Computed values

Ba2Pb4(OH)2S5 (C2) by HSE06 → calculated bandgap energy 1.43 eV
CuSi5(P2O7)6 (P-1) by HSE06 → calculated bandgap energy 0.75 eV
In17TaSb6S36 (Pm) by HSEsol → calculated bandgap energy 0.57 eV
CeTi14Sn4TcO40 (P-1) by r²SCAN → calculated bandgap energy 1.38 eV
Cu2SiSe3 (Cc) by HSEsol → calculated bandgap energy 1.52 eV
CaZr8Mo4Sn3B20 (R-3m) by r²SCAN → calculated bandgap energy 0.00 eV
Mg12Hg3SnTe16 (P-4m2), without spin polarization by HSEsol → calculated bandgap energy 0.44 eV
TlSrVO5 (C2/c) by r²SCAN → calculated bandgap energy 2.46 eV
Lu3Cu5In2O10 (C2/m) by HSE06 → calculated bandgap energy 2.84 eV
NaLaSiO4 (Pnma) by r²SCAN → calculated bandgap energy 5.06 eV
LaScCCl2 (P21/m) by G0W0 with spin-orbit coupling → calculated bandgap energy 1.79 eV
MnAlSi62 (R3m) by HSE06 → calculated bandgap energy 0.44 eV